Computed values

Ga2BO3(BO3) in P1, No. 1 | r2SCAN meta-GGA | formation energy: -2.26 eV/atom
Sr5TlGe2 in I4/mcm | r2SCAN meta-GGA | formation energy: -0.59 eV/atom
AgAu3 in I4/mmm, No. 139 | r2SCAN meta-GGA | formation energy: -0.06 eV/atom
CsCu4Se3 in P4/mmm, No. 123 | r2SCAN+rVV10 | formation energy: -0.46 eV/atom
Pb2BiVO6 in Cmc21 | r2SCAN meta-GGA | formation energy: -1.80 eV/atom
RbCaAs in P4/nmm, No. 129 | r2SCAN meta-GGA | formation energy: -1.04 eV/atom
Na3PSe3S in R3m, No. 160 | r2SCAN+rVV10 | formation energy: -0.94 eV/atom
AgGa in R-3m, No. 166 | r2SCAN meta-GGA | formation energy: 0.05 eV/atom
W2Te3O15 in C2/c, No. 15 | r2SCAN meta-GGA | formation energy: -1.47 eV/atom
orthorhombic perovskite BaTiO3 | r2SCAN meta-GGA | formation energy: -3.41 eV/atom; vs experiment: BaTiO3 (P4mm): formation enthalpy -1659.8 kJ/mol (298 K)
NbCoB in Pnma, No. 62 | r2SCAN meta-GGA | formation energy: -0.52 eV/atom
titanite-type CaTiGeO5 in P2_1/c, No. 14 | r2SCAN meta-GGA | formation energy: -2.86 eV/atom
KAu4Cd2 in I4/mmm, No. 139 | r2SCAN meta-GGA | formation energy: -0.26 eV/atom
Dy2O2(SO4) in C2/c, No. 15 | r2SCAN meta-GGA | formation energy: -2.98 eV/atom
A15 Ti3Sb | DFT-LDA | formation energy: -0.45 eV/atom
BaInGeH in P3m1, No. 156 | r2SCAN meta-GGA | formation energy: -0.57 eV/atom
Li2PdH3 in Cmcm, No. 63 | r2SCAN meta-GGA | formation energy: -0.40 eV/atom
Sn2SeBr2 in R-3m, No. 166 | HSE06+D3 | formation energy: -0.62 eV/atom
CaIrB in P2_13, No. 198 | r2SCAN meta-GGA | formation energy: -0.53 eV/atom
K3AgCl4 in R3m, No. 160 | r2SCAN+rVV10 | formation energy: -1.84 eV/atom
Tl4BaV2O8 in P4_2/mnm, No. 136 | r2SCAN meta-GGA | formation energy: -2.06 eV/atom
LaCo6Ni6B6 in R-3m, No. 166 | r2SCAN meta-GGA | formation energy: -0.32 eV/atom
YGe2 in Cmcm, No. 63 | r2SCAN meta-GGA | formation energy: -0.66 eV/atom
Ba2OI2 in Ibam, No. 72 | r2SCAN+rVV10 | formation energy: -2.51 eV/atom